DFT results

[HSE06] CrB-type tantalum monoboride, +1.5% [001] uniaxial strain (remark: without LO-TO splitting): highest zone-center phonon = 594 cm-1
[r2SCAN50] B5N2P2As (I-4m2): calculated band gap = 3.48 eV